Computed values

| Compound | Case | Theory | Remark | Result |
|---|---|---|---|---|
| amorphous SiO2 with 4.1 OH per nm² | C atom (in a molecule with no bond to the surface; bonded to 3 H and N; one of 6 alike) of intact adsorbed ZrCp(NMe2)3, coverage 0.69 per nm² | PBEsol ΔSCF on r2SCAN+rVV10 geometries | not checked against measurements; one small patch, and a learned potential made the glass; the surface is metastable, as it has a lower form; at best metastable, as a reacted form is lower | C 1s core-level shift relative to C bonded to 3 H and N in gas-phase ZrCp(NMe2)3 0.48 eV |
| gaseous HfH | name: hafnium monohydride | CCSD(T)//ωB97X-D3(BJ) | not checked against measurements | vertical electron affinity 0.30 eV; adiabatic electron affinity E$_{ea}$ 0.31 eV; VDE (anion) 0.40 eV |
| freestanding Hf$_{0.5}$Zr$_{0.5}$O$_{2}$ membrane with (010) faces and 8 cation layers, derived from the antipolar orthorhombic Pbca polymorph | indices in the a, b, c = 10.0, 5.2, 5.1 Å setting, Hf/Zr alternating plane by plane, adsorbate-free | r2SCAN+rVV10 | not checked against measurements | average Bader charge per cation in cation layer 7 from the higher-E$_{vac}$ surface 2.66 e; average Bader charge per cation in cation layer 8 from the higher-E$_{vac}$ surface 2.58 e |
| bare Co(0001) | reaction HfCp(NMe2)3 → C11H22HfN3* + H* (by C-H scission; HfCp(NMe2)3 = (cyclopentadienyl)tris(dimethylamido)hafnium), 0.84 nm² cell, gas at 10 Pa | transition-state theory on optB88-vdW//r2SCAN+rVV10 | r2SCAN+rVV10 missed its lab check on sticking probabilities; crowded by its periodic images | Arrhenius parameter E$_{a}$ for the rate constant from the adsorbed state at 250 °C 0.56 eV; lg(k/s⁻¹) for the reaction starting from the adsorbed state, 250 °C 11.9; log10(k_−1/s⁻¹) for the reverse step at 250 °C 8.2; decadic logarithm of the reaction probability per incident molecule at 250 °C 0.0 |